{"compound": "triclinic MgSeTe5Zn5", "space_group": "P1", "system": "substitutional gallium impurity at the zinc site (GaZn) (site 1 of 5), site fraction 1/10", "method": "DFT-r2SCAN", "cell length a [Å]": 4.317, "b [Å]": 7.133, "c lattice constant [Å]": 11.41, "average distance from the impurity site to the 4 nearest atoms [Å]": 2.745, "volumetric strain based on volume per atom [%]": 1.500}
{"compound": "orthorhombic AuTa5(100)", "space_group": "Cmmm", "system": "t_film = 6.9 Å", "method": "HISS", "DOS near E_F (about ±0.2 eV) [states/eV per atom]": 0.665}
{"compound": "FeSbSe", "space_group": "P21/c", "system": "(100) surface, 11.3 Å film", "method": "DFT-r2SCAN", "EA [eV]": 4.68}
{"compound": "tetragonal CoPt", "space_group": "P4/nmm", "method": "DFT-PBEsol", "cell length a [Å]": 2.673, "c lattice constant [Å]": 7.225, "ρ [g/cc]": 16.34, "mean nearest-neighbor separation [Å]": 2.521, "separation of the closest pair of atoms [Å]": 2.438, "measured": "CoPt (P4/mmm): density 15.5 g/cm³ (permanent magnet grade)"}